Simulation summary

[r2SCAN+rVV10] vanadia (No. 9), neutral missing oxygen atom (Va_O) (site 3 of 5), 28-atom cell: M_tot per cell = 2 μ_B, maximum local spin moment = 0.620 μ_B